Relaxed structures from a DFT study of CH3CH2C adsorbed on Ir(100)

They can include metastable forms and reference structures, such as a clean host or a free molecule. Learned potentials proposed many of the starting structures, and made any amorphous part.

A slab (C3H5Ir80), relaxed in rev-vdW-DF2 with the first 48 atoms held:
88
Lattice="10.9144 0 0 0 10.9144 0 0 0 25" pbc="T T F"
Ir 0 0 6
Ir 2.729 0 6
Ir 5.457 0 6
Ir 8.186 0 6
Ir 0 2.729 6
Ir 2.729 2.729 6
Ir 5.457 2.729 6
Ir 8.186 2.729 6
Ir 0 5.457 6
Ir 2.729 5.457 6
Ir 5.457 5.457 6
Ir 8.186 5.457 6
Ir 0 8.186 6
Ir 2.729 8.186 6
Ir 5.457 8.186 6
Ir 8.186 8.186 6
Ir 1.364 1.364 7.929
Ir 4.093 1.364 7.929
Ir 6.822 1.364 7.929
Ir 9.55 1.364 7.929
Ir 1.364 4.093 7.929
Ir 4.093 4.093 7.929
Ir 6.822 4.093 7.929
Ir 9.55 4.093 7.929
Ir 1.364 6.822 7.929
Ir 4.093 6.822 7.929
Ir 6.822 6.822 7.929
Ir 9.55 6.822 7.929
Ir 1.364 9.55 7.929
Ir 4.093 9.55 7.929
Ir 6.822 9.55 7.929
Ir 9.55 9.55 7.929
Ir 0 0 9.859
Ir 2.729 0 9.859
Ir 5.457 0 9.859
Ir 8.186 0 9.859
Ir 0 2.729 9.859
Ir 2.729 2.729 9.859
Ir 5.457 2.729 9.859
Ir 8.186 2.729 9.859
Ir 0 5.457 9.859
Ir 2.729 5.457 9.859
Ir 5.457 5.457 9.859
Ir 8.186 5.457 9.859
Ir 0 8.186 9.859
Ir 2.729 8.186 9.859
Ir 5.457 8.186 9.859
Ir 8.186 8.186 9.859
Ir 1.37 1.37 11.816
Ir 4.093 1.36 11.826
Ir 6.816 1.37 11.816
Ir 9.55 1.367 11.817
Ir 1.361 4.093 11.825
Ir 4.093 4.093 11.815
Ir 6.825 4.093 11.825
Ir 9.55 4.093 11.829
Ir 1.369 6.816 11.815
Ir 4.093 6.825 11.825
Ir 6.817 6.816 11.816
Ir 9.55 6.818 11.816
Ir 4.093 9.55 11.83
Ir 9.55 9.549 11.763
Ir 1.367 9.55 11.817
Ir 6.819 9.551 11.817
Ir 2.721 0.001 13.64
Ir 5.465 0.001 13.64
Ir 0.001 2.721 13.639
Ir 2.728 2.729 13.641
Ir 5.457 2.729 13.641
Ir 8.185 2.721 13.639
Ir 0.001 5.465 13.639
Ir 2.729 5.457 13.64
Ir 5.457 5.457 13.64
Ir 8.185 5.465 13.639
Ir 2.721 8.184 13.639
Ir 5.465 8.184 13.639
Ir 8.209 8.209 13.682
Ir 10.892 8.209 13.681
Ir 8.209 10.889 13.682
Ir 10.891 10.889 13.681
C 9.55 9.556 14.755
C 9.554 9.509 16.274
H 10.469 0.541 16.64
H 8.691 0.563 16.649
H 8.665 8.944 16.606
H 10.432 8.923 16.6
C 9.574 10.888 16.941
H 9.579 10.781 18.035

A slab (C3H5Ir80), relaxed in rev-vdW-DF2 with the first 48 atoms held:
88
Lattice="10.9144 0 0 0 10.9144 0 0 0 25" pbc="T T F"
Ir 0 0 6
Ir 2.729 0 6
Ir 5.457 0 6
Ir 8.186 0 6
Ir 0 2.729 6
Ir 2.729 2.729 6
Ir 5.457 2.729 6
Ir 8.186 2.729 6
Ir 0 5.457 6
Ir 2.729 5.457 6
Ir 5.457 5.457 6
Ir 8.186 5.457 6
Ir 0 8.186 6
Ir 2.729 8.186 6
Ir 5.457 8.186 6
Ir 8.186 8.186 6
Ir 1.364 1.364 7.929
Ir 4.093 1.364 7.929
Ir 6.822 1.364 7.929
Ir 9.55 1.364 7.929
Ir 1.364 4.093 7.929
Ir 4.093 4.093 7.929
Ir 6.822 4.093 7.929
Ir 9.55 4.093 7.929
Ir 1.364 6.822 7.929
Ir 4.093 6.822 7.929
Ir 6.822 6.822 7.929
Ir 9.55 6.822 7.929
Ir 1.364 9.55 7.929
Ir 4.093 9.55 7.929
Ir 6.822 9.55 7.929
Ir 9.55 9.55 7.929
Ir 0 0 9.859
Ir 2.729 0 9.859
Ir 5.457 0 9.859
Ir 8.186 0 9.859
Ir 0 2.729 9.859
Ir 2.729 2.729 9.859
Ir 5.457 2.729 9.859
Ir 8.186 2.729 9.859
Ir 0 5.457 9.859
Ir 2.729 5.457 9.859
Ir 5.457 5.457 9.859
Ir 8.186 5.457 9.859
Ir 0 8.186 9.859
Ir 2.729 8.186 9.859
Ir 5.457 8.186 9.859
Ir 8.186 8.186 9.859
Ir 1.364 1.361 11.816
Ir 4.098 1.359 11.815
Ir 6.822 1.368 11.825
Ir 9.545 1.359 11.816
Ir 1.364 4.092 11.763
Ir 4.095 4.093 11.817
Ir 6.821 4.093 11.83
Ir 9.547 4.093 11.817
Ir 1.364 6.824 11.817
Ir 4.098 6.827 11.816
Ir 6.822 6.818 11.826
Ir 9.545 6.827 11.816
Ir 1.364 9.55 11.829
Ir 6.822 9.55 11.815
Ir 4.09 9.55 11.825
Ir 9.553 9.55 11.825
Ir 2.73 0.007 13.639
Ir 5.457 0 13.64
Ir 8.186 0 13.64
Ir 10.913 0.007 13.639
Ir 5.449 2.727 13.639
Ir 8.193 2.727 13.639
Ir 5.449 5.458 13.64
Ir 8.194 5.458 13.64
Ir -0.001 8.178 13.639
Ir 2.729 8.178 13.639
Ir 5.457 8.186 13.641
Ir 8.186 8.186 13.641
Ir 0.023 2.752 13.681
Ir 2.705 2.751 13.682
Ir 0.023 5.432 13.681
Ir 2.705 5.432 13.682
C 1.368 4.098 14.756
C 1.368 4.051 16.275
H 0.528 3.412 16.601
H 2.291 3.541 16.605
H 0.338 5.939 16.641
H 2.111 6.067 16.652
C 1.265 5.426 16.942
H 1.265 5.318 18.036

A slab (C3H5Ir80), relaxed in rev-vdW-DF2 with the first 48 atoms held:
88
Lattice="10.9144 0 0 0 10.9144 0 0 0 25" pbc="T T F"
Ir 0 0 6
Ir 2.729 0 6
Ir 5.457 0 6
Ir 8.186 0 6
Ir 0 2.729 6
Ir 2.729 2.729 6
Ir 5.457 2.729 6
Ir 8.186 2.729 6
Ir 0 5.457 6
Ir 2.729 5.457 6
Ir 5.457 5.457 6
Ir 8.186 5.457 6
Ir 0 8.186 6
Ir 2.729 8.186 6
Ir 5.457 8.186 6
Ir 8.186 8.186 6
Ir 1.364 1.364 7.929
Ir 4.093 1.364 7.929
Ir 6.822 1.364 7.929
Ir 9.55 1.364 7.929
Ir 1.364 4.093 7.929
Ir 4.093 4.093 7.929
Ir 6.822 4.093 7.929
Ir 9.55 4.093 7.929
Ir 1.364 6.822 7.929
Ir 4.093 6.822 7.929
Ir 6.822 6.822 7.929
Ir 9.55 6.822 7.929
Ir 1.364 9.55 7.929
Ir 4.093 9.55 7.929
Ir 6.822 9.55 7.929
Ir 9.55 9.55 7.929
Ir 0 0 9.859
Ir 2.729 0 9.859
Ir 5.457 0 9.859
Ir 8.186 0 9.859
Ir 0 2.729 9.859
Ir 2.729 2.729 9.859
Ir 5.457 2.729 9.859
Ir 8.186 2.729 9.859
Ir 0 5.457 9.859
Ir 2.729 5.457 9.859
Ir 5.457 5.457 9.859
Ir 8.186 5.457 9.859
Ir 0 8.186 9.859
Ir 2.729 8.186 9.859
Ir 5.457 8.186 9.859
Ir 8.186 8.186 9.859
Ir 1.369 1.363 11.815
Ir 4.093 1.369 11.824
Ir 6.817 1.362 11.814
Ir 9.55 1.362 11.819
Ir 1.364 4.088 11.826
Ir 4.093 4.088 11.829
Ir 6.822 4.087 11.827
Ir 9.55 4.105 11.82
Ir 1.368 6.82 11.813
Ir 4.093 6.82 11.818
Ir 6.818 6.821 11.814
Ir 9.55 6.828 11.813
Ir 1.367 9.555 11.815
Ir 4.093 9.552 11.816
Ir 6.819 9.555 11.815
Ir 9.55 9.556 11.817
Ir 2.729 -0.001 13.639
Ir 5.456 -0.001 13.639
Ir 2.718 2.725 13.644
Ir 5.467 2.725 13.645
Ir 0.007 5.492 13.642
Ir 2.731 5.46 13.639
Ir 5.456 5.46 13.639
Ir 8.178 5.49 13.639
Ir 0.001 8.192 13.635
Ir 2.726 8.188 13.637
Ir 5.46 8.188 13.636
Ir 8.185 8.191 13.635
Ir 0.006 10.907 13.638
Ir 8.179 10.907 13.638
Ir 0.005 2.737 13.742
Ir 8.18 2.739 13.746
C 9.552 3.103 15.075
C 9.553 3.385 16.529
H 10.876 5.111 16.555
H 0.793 3.561 16.819
H 8.626 3.923 16.794
H 9.474 2.39 17.012
C 10.792 4.125 17.042
H 10.721 4.279 18.128

A slab (C3H5Ir80), relaxed in rev-vdW-DF2 with the first 48 atoms held:
88
Lattice="10.9144 0 0 0 10.9144 0 0 0 25" pbc="T T F"
Ir 0 0 6
Ir 2.729 0 6
Ir 5.457 0 6
Ir 8.186 0 6
Ir 0 2.729 6
Ir 2.729 2.729 6
Ir 5.457 2.729 6
Ir 8.186 2.729 6
Ir 0 5.457 6
Ir 2.729 5.457 6
Ir 5.457 5.457 6
Ir 8.186 5.457 6
Ir 0 8.186 6
Ir 2.729 8.186 6
Ir 5.457 8.186 6
Ir 8.186 8.186 6
Ir 1.364 1.364 7.929
Ir 4.093 1.364 7.929
Ir 6.822 1.364 7.929
Ir 9.55 1.364 7.929
Ir 1.364 4.093 7.929
Ir 4.093 4.093 7.929
Ir 6.822 4.093 7.929
Ir 9.55 4.093 7.929
Ir 1.364 6.822 7.929
Ir 4.093 6.822 7.929
Ir 6.822 6.822 7.929
Ir 9.55 6.822 7.929
Ir 1.364 9.55 7.929
Ir 4.093 9.55 7.929
Ir 6.822 9.55 7.929
Ir 9.55 9.55 7.929
Ir 0 0 9.859
Ir 2.729 0 9.859
Ir 5.457 0 9.859
Ir 8.186 0 9.859
Ir 0 2.729 9.859
Ir 2.729 2.729 9.859
Ir 5.457 2.729 9.859
Ir 8.186 2.729 9.859
Ir 0 5.457 9.859
Ir 2.729 5.457 9.859
Ir 5.457 5.457 9.859
Ir 8.186 5.457 9.859
Ir 0 8.186 9.859
Ir 2.729 8.186 9.859
Ir 5.457 8.186 9.859
Ir 8.186 8.186 9.859
Ir 1.36 1.367 11.815
Ir 4.094 1.368 11.813
Ir 6.827 1.364 11.827
Ir 9.552 1.369 11.815
Ir 1.363 4.093 11.816
Ir 4.094 4.093 11.818
Ir 6.826 4.093 11.829
Ir 9.545 4.093 11.824
Ir 1.359 6.819 11.815
Ir 4.094 6.818 11.814
Ir 6.827 6.822 11.827
Ir 9.552 6.817 11.814
Ir 9.553 9.55 11.819
Ir 1.359 9.55 11.818
Ir 4.086 9.55 11.813
Ir 6.81 9.55 11.82
Ir 0.007 0.006 13.638
Ir 2.722 0.001 13.635
Ir 5.422 0.007 13.642
Ir 0.001 2.729 13.639
Ir 2.727 2.726 13.637
Ir 5.454 2.731 13.639
Ir 8.189 2.719 13.644
Ir 0.001 5.456 13.639
Ir 2.726 5.46 13.636
Ir 5.454 5.456 13.639
Ir 8.19 5.467 13.645
Ir 0.007 8.179 13.638
Ir 2.723 8.185 13.635
Ir 5.425 8.179 13.639
Ir 8.177 0.005 13.742
Ir 8.174 8.181 13.745
C 7.801 9.553 15.073
C 7.515 9.554 16.526
H 5.802 10.895 16.551
H 7.361 0.795 16.818
H 6.968 8.632 16.789
H 8.508 9.466 17.011
C 6.786 10.8 17.039
H 6.63 10.73 18.125
